DFT results

transition-state theory on optB88-vdW//r2SCAN+rVV10 predicts that the reaction [C4H10O2Si]H* + RuO4 → [C4H10O2Si]ORuO2(OH)* at a full inhibitor layer of butyltrihydroxysilane (bound by Si(nBu)(OH)3 + H* → SiC4H11O2* + H2O; 2.8 per nm²), less one molecule per cell, on amorphous SiO2 with 4.1 OH per nm² (1.45 nm² cell, gas at 10 Pa) (remark: not checked against measurements; an unconfirmed saddle; one patch of a glass that a learned potential made; the slab has a lower form; with estimated vibrations) has a log10 of the net rate per site in s⁻¹, ignoring competing reactions (150 °C) of -4.5, a log10 of the net rate per site in s⁻¹, ignoring competing reactions (250 °C) of -3.6 and a log10 of the net rate per site in s⁻¹, ignoring competing reactions (350 °C) of -3.0. transition-state theory on HSE06-D3(BJ)//r2SCAN+rVV10 gives the reaction O-H* + Hf(NMe2)4 → O-Hf(NMe2)3* + HNMe2 (Hf(NMe2)4 = tetrakis(dimethylamido)hafnium) at a full inhibitor layer of acetylacetone (enol) (bound by Hacac + OH* → C5H7O2* + H2O; 2.0 per nm²), less one molecule per cell, on amorphous TiO₂ film surface with an areal OH density of 4.1/nm² (surface cell area 1.46 nm², p = 10 Pa) (remark: not checked against measurements; one patch of a glass that a learned potential made; with estimated vibrations) a log10 of the net rate per site in s⁻¹, ignoring competing reactions (150 °C) of 4.1, a log10 of the net rate per site in s⁻¹, ignoring competing reactions (250 °C) of 4.0 and a log10 of the net rate per site in s⁻¹, ignoring competing reactions (350 °C) of 3.0. transition-state theory on HSE06-D3(BJ)//r2SCAN+rVV10 predicts that the reaction O-H* + hexyne → O-(hexyne·H)* (hexyne = 3-hexyne) on β-Si3N4(0001) with 6.0 OH and 6.0 NH per nm² (1.50 nm² cell, gas at 10 Pa) (remark: r2SCAN+rVV10 missed its lab check on sticking probabilities; the slab has a lower form) has a log10 of the net rate per site in s⁻¹, ignoring competing reactions (150 °C) of -15.4, a log10 of the net rate per site in s⁻¹, ignoring competing reactions (250 °C) of -12.5, a log10 of the net rate per site in s⁻¹, ignoring competing reactions (350 °C) of -10.5 and a log10 of the net rate per site in s⁻¹, ignoring competing reactions (450 °C) of -9.0. transition-state theory on r2SCAN+rVV10 predicts that the reaction HfCl4 → HfCl3* + Cl* at a full inhibitor layer of butanethiol (bound by BuSH + OH* → C4H9S* + H2O; 3.3 per nm²) on amorphous HfO2 with 6.7 OH per nm² (1.19 nm² cell, gas at 10 Pa) (remark: not checked against measurements; an unconfirmed saddle; one patch of a glass that a learned potential made; the product can fall back, so it assumes a further step that takes 1 s; with estimated vibrations) has a log10 of the net rate per site in s⁻¹, ignoring competing reactions (150 °C) of -7.8, a log10 of the net rate per site in s⁻¹, ignoring competing reactions (250 °C) of -6.3 and a log10 of the net rate per site in s⁻¹, ignoring competing reactions (350 °C) of -7.1. transition-state theory on optB88-vdW//r2SCAN+rVV10 predicts that the reaction MoOF4 → MoOF3* + F* at a full inhibitor layer of acetylacetone (enol) (bound by Hacac → C5H7O2* + ½ H2; 2.7 per nm²) on bare W(110) (1.48 nm² cell, gas at 10 Pa) (remark: not checked against measurements; other bonds change too; the adsorbed precursor is ionized, so this holds only at about one per cell; the product can fall back, so it assumes a further step that takes 1 s; with estimated vibrations) has a log10 of the net rate per site in s⁻¹, ignoring competing reactions (250 °C) of 2.8, a log10 of the net rate per site in s⁻¹, ignoring competing reactions (400 °C) of -0.9 and a log10 of the net rate per site in s⁻¹, ignoring competing reactions (550 °C) of -3.2. transition-state theory on optB88-vdW//r2SCAN+rVV10 gives the reaction [C4H7O]* + Ru(EtCp)2 → EtCp* + [C4H7O]Ru(EtCp)* (Ru(EtCp)2 = bis(ethylcyclopentadienyl)ruthenium) at a full inhibitor layer of butanal (bound by butanal → C4H7O* + ½ H2; 5.6 per nm²), less one molecule per cell, on bare TiN(100) (1.78 nm² cell, gas at 10 Pa) (remark: not checked against measurements; from a constrained structure, not a true saddle; the final products' energy is unknown; with estimated vibrations) a log10 of the net rate per site in s⁻¹, ignoring competing reactions (150 °C) of -42.3, a log10 of the net rate per site in s⁻¹, ignoring competing reactions (250 °C) of -34.4 and a log10 of the net rate per site in s⁻¹, ignoring competing reactions (350 °C) of -29.0. transition-state theory on rev-vdW-DF2//r2SCAN+rVV10 predicts that the reaction O-H* + Mo(NtBu)2(NMe2)2 → O-Mo(NtBu)2(NMe2)* + HNMe2 (Mo(NtBu)2(NMe2)2 = bis(tert-butylimido)bis(dimethylamido)molybdenum) at a full inhibitor layer of ethanol (bound by EtOH + OH* → C2H5O* + H2O; 5.4 per nm²) on amorphous Al₂O₃ film surface with an areal OH density of 7.2/nm² (surface cell area 1.11 nm², p = 10 Pa) (remark: not checked against measurements; a surface atom is drawn up, over an unknown barrier; an unconfirmed saddle; crowded by its periodic images; one patch of a glass that a learned potential made; the separated products may be too high; the slab has a lower form; with estimated vibrations) has a log10 of the net rate per site in s⁻¹, ignoring competing reactions (150 °C) of -30.3, a log10 of the net rate per site in s⁻¹, ignoring competing reactions (250 °C) of -25.6 and a log10 of the net rate per site in s⁻¹, ignoring competing reactions (350 °C) of -22.4. transition-state theory on rev-vdW-DF2//r2SCAN+rVV10 predicts that the reaction Hf(NMe2)4 → Hf(NMe2)3* + NMe2* (Hf(NMe2)4 = tetrakis(dimethylamido)hafnium) at a full inhibitor layer of benzotriazole (bound by benzotriazole → C6H5N3*; 1.9 per nm²) on bare Ru(0001) (1.57 nm² cell, gas at 10 Pa) (remark: not checked against measurements; an unconfirmed saddle; the product can fall back, so it assumes a further step that takes 1 s; with estimated vibrations) has a log10 of the net rate per site in s⁻¹, ignoring competing reactions (150 °C) of -4.4, a log10 of the net rate per site in s⁻¹, ignoring competing reactions (250 °C) of -7.4 and a log10 of the net rate per site in s⁻¹, ignoring competing reactions (350 °C) of -9.4. transition-state theory on optB88-vdW//r2SCAN+rVV10 predicts that the reaction [C4H9O3P]H* + Hf(MeCp)2Me(OMe) → [C4H9O3P]Hf(MeCp)2(OMe)* + CH4 (Hf(MeCp)2Me(OMe) = methoxo(methyl)bis(methylcyclopentadienyl)hafnium) at a full inhibitor layer of butylphosphonic acid (bound by BuPO3H2 → PC4H10O3* + ½ H2; 5.4 per nm²), less one molecule per cell, on clean (111) surface of copper (surface cell area 1.48 nm², p = 10 Pa) (remark: not checked against measurements; the reference layer relaxed to a lower form; with estimated vibrations) has a log10 of the net rate per site in s⁻¹, ignoring competing reactions (150 °C) of -21.4, a log10 of the net rate per site in s⁻¹, ignoring competing reactions (250 °C) of -18.0 and a log10 of the net rate per site in s⁻¹, ignoring competing reactions (350 °C) of -15.6. transition-state theory on HSE06-D3(BJ)//r2SCAN+rVV10 gives the reaction O-[C3H9Si]* + MoCl5 → O-MoCl4* + [C3H9Si]Cl at a full inhibitor layer of (dimethylamino)trimethylsilane (bound by SiMe3(NMe2) + H* → SiC3H9* + C2H7N; 3.9 per nm²), less one molecule per cell, on amorphous Ta₂O₅ film surface with an areal OH density of 4.7/nm² (surface cell area 1.27 nm², p = 10 Pa) (remark: not checked against measurements; one patch of a glass that a learned potential made; the slab has a lower form; with estimated vibrations) a log10 of the net rate per site in s⁻¹, ignoring competing reactions (250 °C) of -20.7, a log10 of the net rate per site in s⁻¹, ignoring competing reactions (400 °C) of -16.1 and a log10 of the net rate per site in s⁻¹, ignoring competing reactions (550 °C) of -13.1. transition-state theory on rev-vdW-DF2//r2SCAN+rVV10 predicts that the reaction MoO2Cl2 → MoO2Cl* + Cl* at a full inhibitor layer of 1-hexyne (bound by BuCCH → C6H9* + ½ H2; 5.9 per nm²) on clean (110) surface of molybdenum (surface cell area 1.54 nm², p = 10 Pa) (remark: not checked against measurements; from a constrained structure, not a true saddle; the inhibitors move aside, over an unknown barrier; the product can fall back, so it assumes a further step that takes 1 s; the top may be a constrained point on the way into the layer; with estimated vibrations) has a log10 of the net rate per site in s⁻¹, ignoring competing reactions (250 °C) of -21.5, a log10 of the net rate per site in s⁻¹, ignoring competing reactions (400 °C) of -16.9 and a log10 of the net rate per site in s⁻¹, ignoring competing reactions (550 °C) of -15.4.